Simulation summary

formula, space group, functional, remark, "energy of mixing ΔE_mix (reference states: WMoN2 and WAlN2, both in space group Cm) [meV atom⁻¹]"
monoclinic Mo2AlW3N6, "Cm, #8", AM05, doubtful: it includes the strain energy of another functional's geometry, -2.085